Computed values

[LAK on r2SCAN geometries] amorphous indium gallium zinc oxide with an atomic ratio of In:Ga:Zn = 1:2:1, In atom (neighbours O at 2.09, 2.13, 2.15, 2.21, 2.28 and 2.41 Å; nearest metal Ga at 3.15 Å; 5.06 Å from the defect) at an O vacancy (charge +1; the missing O was bonded to 2 Ga and 1 Zn; nearest metals Ga at 1.7 Å, Zn at 2.0 Å, Ga at 2.6 Å, Zn at 3.4 Å and Ga at 3.5 Å) (remark: not checked against measurements; a learned potential made the glass; the isotropic part lacks core polarization; this form is never the stable one in HSE06): a_iso(¹¹⁵In) = 36.3 MHz, ¹¹⁵In hyperfine coupling tensor principal component (smallest in magnitude) = 34.3 MHz, principal value of A(¹¹⁵In) with the second-largest magnitude = 34.6 MHz, ¹¹⁵In hyperfine interaction along the principal axis of strongest coupling = 39.9 MHz
[r²SCAN] amorphous InGaZnO₄ (a-InGaZnO₄), In atom (neighbours O at 2.15, 2.17, 2.23 and 2.25 Å; nearest metal Ga at 2.96 Å; 3.87 Å from the defect) with the most spin in its sphere at an O vacancy holding one H (charge 0; as H on metal; the missing O was bonded to 2 In and 1 Ga; nearest metals Ga at 2.1 Å, Ga at 2.3 Å, In at 2.5 Å, In at 2.7 Å and In at 3.4 Å) (remark: not checked against measurements; a learned potential made the glass; it may ionize in a larger cell; this method's Ga and In couplings were 30 to 70% too small in two measured radicals; the isotropic part lacks core polarization; this form is never the stable one in HSE06): a_iso(¹¹⁵In) = 6598 MHz, ¹¹⁵In hyperfine coupling tensor principal component (smallest in magnitude) = 6547 MHz, principal value of A(¹¹⁵In) with the second-largest magnitude = 6549 MHz, ¹¹⁵In hyperfine interaction along the principal axis of strongest coupling = 6697 MHz
[HSE06 on r2SCAN geometries] amorphous In-Ga-Zn oxide (In:Ga:Zn = 3:1:2), In atom (neighbours O at 2.03, 2.10, 2.11 and 2.13 Å; nearest metal Zn at 2.99 Å; 2.29 Å from the defect) at an O vacancy (charge +1; the missing O was bonded to 3 In; nearest metals In at 2.1 Å, In at 2.3 Å, In at 3.0 Å, Zn at 3.4 Å and Zn at 3.4 Å) (remark: not checked against measurements; a learned potential made the glass; it may ionize in a larger cell; this method's Ga and In couplings were 30 to 70% too small in two measured radicals; the isotropic part lacks core polarization; this form is never the stable one in HSE06): a_iso(¹¹⁵In) = 483 MHz, ¹¹⁵In hyperfine coupling tensor principal component (smallest in magnitude) = 464 MHz, principal value of A(¹¹⁵In) with the second-largest magnitude = 469 MHz, ¹¹⁵In hyperfine interaction along the principal axis of strongest coupling = 514 MHz
[LAK on r2SCAN geometries] amorphous In-Zn-O with In:Zn = 2:1, In atom (neighbours O at 2.13, 2.13, 2.14, 2.17 and 2.22 Å; nearest metal In at 3.19 Å; 2.17 Å from the defect) at an O vacancy (charge +1; the missing O was bonded to 3 In; nearest metals In at 1.9 Å, In at 2.1 Å, In at 2.2 Å, Zn at 3.5 Å and Zn at 3.6 Å) (remark: not checked against measurements; a learned potential made the glass; the structure isn't a minimum in HSE06; it may ionize in a larger cell; the isotropic part lacks core polarization; this form is never the stable one in HSE06): a_iso(¹¹⁵In) = 225 MHz, ¹¹⁵In hyperfine coupling tensor principal component (smallest in magnitude) = 211 MHz, principal value of A(¹¹⁵In) with the second-largest magnitude = 213 MHz, ¹¹⁵In hyperfine interaction along the principal axis of strongest coupling = 250 MHz
[r²SCAN] amorphous In-Ga-Zn oxide (In:Ga:Zn = 1:3:6), In atom (neighbours O at 2.07, 2.13, 2.14, 2.16 and 2.18 Å; nearest metal Ga at 3.06 Å; 4.21 Å from the defect) at an O vacancy (charge +1; the missing O was bonded to 1 Ga and 3 Zn; nearest metals Zn at 1.8 Å, Zn at 2.1 Å, Zn at 2.3 Å, Ga at 2.7 Å and Zn at 2.9 Å) (remark: not checked against measurements; a learned potential made the glass; this method's Ga and In couplings were 30 to 70% too small in two measured radicals; the isotropic part lacks core polarization; this form is never the stable one in HSE06): a_iso(¹¹⁵In) = 36.2 MHz, ¹¹⁵In hyperfine coupling tensor principal component (smallest in magnitude) = 35.3 MHz, principal value of A(¹¹⁵In) with the second-largest magnitude = 35.8 MHz, ¹¹⁵In hyperfine interaction along the principal axis of strongest coupling = 37.4 MHz
[HSE06 on r2SCAN geometries] amorphous indium gallium zinc oxide with an atomic ratio of In:Ga:Zn = 2:1:2, In atom (neighbours O at 2.06, 2.07, 2.13 and 2.13 Å; nearest metal Zn at 3.14 Å; 1.91 Å from the defect) at an O vacancy (charge +1; the missing O was bonded to 1 In, 1 Ga and 1 Zn; nearest metals Zn at 1.8 Å, In at 1.9 Å, Ga at 2.4 Å, Zn at 3.0 Å and In at 3.3 Å) (remark: not checked against measurements; a learned potential made the glass; this method's Ga and In couplings were 30 to 70% too small in two measured radicals; the isotropic part lacks core polarization; this form is never the stable one in HSE06): a_iso(¹¹⁵In) = 997 MHz, ¹¹⁵In hyperfine coupling tensor principal component (smallest in magnitude) = 955 MHz, principal value of A(¹¹⁵In) with the second-largest magnitude = 958 MHz, ¹¹⁵In hyperfine interaction along the principal axis of strongest coupling = 1079 MHz
[r²SCAN] amorphous In-Zn oxide (In:Zn = 1:2), In atom (neighbours O at 2.09, 2.09, 2.10, 2.15 and 2.33 Å; nearest metal Zn at 3.11 Å; 4.37 Å from the defect) at an O vacancy (charge +1; the missing O was bonded to 4 In; nearest metals In at 1.9 Å, In at 2.0 Å, In at 2.5 Å, Zn at 2.9 Å and In at 3.0 Å) (remark: not checked against measurements; a learned potential made the glass; it may ionize in a larger cell; this method's Ga and In couplings were 30 to 70% too small in two measured radicals; the isotropic part lacks core polarization; this form is never the stable one in HSE06): a_iso(¹¹⁵In) = 38.8 MHz, ¹¹⁵In hyperfine coupling tensor principal component (smallest in magnitude) = 38.1 MHz, principal value of A(¹¹⁵In) with the second-largest magnitude = 38.3 MHz, ¹¹⁵In hyperfine interaction along the principal axis of strongest coupling = 39.8 MHz
[r²SCAN] amorphous indium gallium zinc oxide with an atomic ratio of In:Ga:Zn = 4:1:1, In atom (neighbours O at 2.15, 2.18, 2.19, 2.23, 2.23 and 2.32 Å; nearest metal Zn at 3.15 Å; 3.06 Å from the defect) at interstitial H (charge 0; as H on metal; nearest metals Zn at 2.0 Å, In at 2.2 Å, Zn at 2.6 Å, In at 2.8 Å and In at 3.1 Å) (remark: a learned potential made the glass; the structure isn't a minimum in HSE06; this method's Ga and In couplings were 30 to 70% too small in two measured radicals; the isotropic part lacks core polarization; this form is never the stable one in HSE06): a_iso(¹¹⁵In) = -29.0 MHz, ¹¹⁵In hyperfine coupling tensor principal component (smallest in magnitude) = -28.1 MHz, principal value of A(¹¹⁵In) with the second-largest magnitude = -29.2 MHz, ¹¹⁵In hyperfine interaction along the principal axis of strongest coupling = -29.7 MHz